Simulation summary

Compound  System  Functional  Remark  Enthalpy at 298 K relative to the separated reactants [kJ/mol]
intermediate of the gas-phase silylation Ir(acac)(CO)2 + SiH4 → Ir(SiH3)(CO)2 + Hacac  singlet, whose only reacting bonds are the old Ir-O and the new Ir-Si; Hacac: acetylacetone (enol), acac: acetylacetonate  PBE0-D3(BJ)//ωB97X-D3(BJ)  not checked against measurements  -29.5
reactant complex of the gas-phase oxidative addition Rh(C2H4)(acac) + SiH2Cl2 → Rh(SiH2Cl)(C2H4)(acac)Cl  singlet; acac: acetylacetonate  ωB97M-V//ωB97X-D3(BJ)  not checked against measurements  -171.6
product complex of the gas-phase reaction Ru(C2H5)Cp(CO)2 + SiH(OSiH3)3 → RuHCp(CO)2 + Si(OSiH3)3(CH2CH3)  singlet; second reactant: a molecular model of a hydride; surface modeled: silica  r2SCAN-D4//ωB97X-D3(BJ)  not checked against measurements  -99.4
ligand-exchange intermediate for MoCl4(g) + Al(CH3)3(g) → Mo(CH3)Cl3(g) + Al(CH3)2Cl(g)  triplet, with both the old and the new bonds  PW6B95-D3(BJ)//ωB97X-D3(BJ) (ωB97X-V for some structures)  not checked against measurements  -88.8
the reactant complex of the gas-phase oxygen transfer MoCl4 + N2O → MoOCl4 + N2  triplet  r2SCAN-D4//ωB97X-D3(BJ)  not checked against measurements  -12.9
pre-reaction complex for the gas-phase abstraction reaction GaF3 + SiH3 → GaF2 + SiH3F  doublet  PW6B95-D3(BJ)//ωB97X-D3(BJ)  not checked against measurements  -50.7
intermediate of the gas-phase ligand exchange Hf(N(CH3)2)4 + BH3 → HfH(N(CH3)2)3 + BH2N(CH3)2  singlet, with both the old and the new bonds  PBE0-D3(BJ)//ωB97X-D3(BJ)  not checked against measurements  -219.6
reactant complex of the gas-phase abstraction Ru(EtCp)(dmpd) + OH → Ru(CH3C(CH2)CHC(CH2)CH2)(EtCp) + H2O  doublet; dmpd: 2,4-dimethylpentadienyl  ωB97M-V//ωB97X-D3(BJ)  not checked against measurements  -102.9
an intermediate of the gas-phase ligand exchange TaF5 + AlH(CH3)2 → TaHF4 + Al(CH3)2F  singlet, with both the old and the new bonds  r2SCAN-D4//ωB97X-D3(BJ)  not checked against measurements  -140.9
pre-reaction complex for the gas-phase abstraction reaction BCl3 + SiH3 → BCl2 + SiH3Cl  doublet  ωB97M-V//ωB97X-D3(BJ)  not checked against measurements  -22.6
encounter complex in the gas-phase protolytic reaction of NiCl2 with CH3OH yielding Ni(CH3O)Cl and HCl  triplet  r2SCAN-D4//ωB97X-D3(BJ)  not checked against measurements  -89.8
the reactant complex of the gas-phase protolysis WF6 + HN(CH3)2 → W(N(CH3)2)F5 + HF  singlet  ωB97M-V//ωB97X-D3(BJ)  not checked against measurements  -62.5